a free-standing (011) film of 12 cation layers cut from antipolar orthorhombic (Pbca) Hf0.5Zr0.5O2, indexed on a 10.0 × 5.2 × 5.1 Å cell, Hf and Zr in alternate planes, bare by one-shot HSE06 on r2SCAN+rVV10 orbitals and geometries (remark: not checked against measurements; the k-mesh can miss a band edge) -> depth of the valence band maximum below the higher of the two surface vacuum levels 7.39 eV, ionization potential (IP) at the face with the lower vacuum level 7.26 eV, electron affinity χ on the side with the higher vacuum level 1.99 eV, electron affinity of the surface with the lower vacuum level 1.86 eV, computed VBM–CBM gap (counting any surface states) 5.40 eV
a free-standing (001) film of 6 cation layers cut from polar orthorhombic (Pca21) HfO2, polar axis c, with 2 H2O taken up on each face per 26 Å² cell, faces named by its polarization as cut by one-shot HSE06 on r2SCAN+rVV10 orbitals and geometries (remark: not checked against measurements; the film left that phase as it relaxed, and what it became depends on the search; sensitive to the arrangement of H; the k-mesh can miss a band edge) -> ionization potential E_vac − E_VBM at the positively polarized surface 5.63 eV, ionization potential of the negatively polarized surface 6.08 eV